crystal  space group  case  method  remark  result
mercury sulfide(100) surface  Pmn2_1  15.3 Å thick  r2SCAN  -  EA 4.5 eV
Pd5SnSi (palladium tin silicide)  P4/mmm  neutral Pd monovacancy (VPd) (12-fold site), calculated in a cell of 28 atoms  PBEsol  -  density of states within about 0.4 eV of the Fermi energy 0.245 states/eV per atom
Na2TlAs (sodium thallium arsenide)  P2_1/m  (010)-oriented surface, 6.8 Å thick  optPBE-vdW  doubtful: it includes the strain energy of another functional's geometry  γ_surf 0.4 J m⁻²
In3Ga4AlAs8 (indium gallium aluminum arsenide)  Pm  -  PET-OMat-S (machine-learned potential)  -  ΔE_f -0.3 eV atom⁻¹
Co-Ga-Sn compound CoGaSn  F-43m  Cu substitutional on Ga (CuGa), 1/8 substitution  OFR2  -  substitution energy E_sub 0.7 eV
SrHOBr(11-20) surface  P6_3mc  6.2 Å thick  r²SCAN+D3(BJ)  -  γ_surf 0.5 J m⁻²
Ta3AlC2 (tantalum aluminum carbide)  P6_3/mmc  Mg substitutional on Al (MgAl), 1/8 substitution  SCAN+rVV10  doubtful: it includes the strain energy of another functional's geometry  substitution energy E_sub 0.9 eV
FrAsTeO6  P312  neutral interstitial Li (Li_i), 27-atom supercell, referenced to the pure elements  LDA  doubtful: it includes the strain energy of another functional's geometry  defect formation energy 0.5 eV
monteponite (cadmium oxide)  -  (001)-oriented surface, 21.2 Å thick  r2SCAN  doubtful: two programs disagree under PBEsol  spectral absorptance of the suspended film at a wavelength of 589 nm 5.999 %
TbFe2Si2 (terbium iron silicide)  I4/mmm  -  r2SCAN  not the ground state  density of states within about 0.4 eV of the Fermi energy 1.071 states/eV per atom; electron spin polarization in an energy window around E_F -65.10 %; largest on-site spin moment 5.911 μB
Cr-Co compound CrCo5  C2/m  -  r2SCAN  -  density of states within about 0.2 eV of the Fermi energy 0.804 states/eV per atom; electron spin polarization in an energy window around E_F -26.44 %; largest on-site spin moment 1.827 μB
V3Sn5Ge (vanadium tin germanide)  C2  -  r2SCAN  -  density ρ 7.995 g cm⁻³; mean NN distance 2.796 Å; unit-cell edge length a 5.203 Å; lattice constant b 8.989 Å; lattice constant c 7.274 Å; conventional unit-cell parameter β 90.24 degrees
Ti-Ta-W-Al compound TiTaWAl  F-43m  -  r2SCAN  -  volume per atom 16 Å^3/atom
VAl4O7 (vanadium aluminum oxide)  Cmcm  neutral interstitial O (O_i), 24-atom supercell, referenced to the pure elements  HSE06  -  defect formation energy -1.9 eV
CaLa3Te4 (calcium lanthanum telluride)  P6_3/mmc  Se substitutional on Te (SeTe) (next to 3 Ca and 3 La), 3.12% Se substitution  HSE06  -  density of states within about 0.4 eV of the Fermi energy 0.458 states/eV per atom
Ir-Rh compound Ir2Rh7  P-31m  Pt substitutional on Ir (PtIr), 1/6 substitution  PBEsol  -  substitution energy E_sub 0.1 eV